| Compound | Symmetry | Theory | Mean atomic volume [Å³/atom] |
|---|---|---|---|
| ScZr2Bi | Cmcm, orthorhombic | r²SCAN | 24.4 |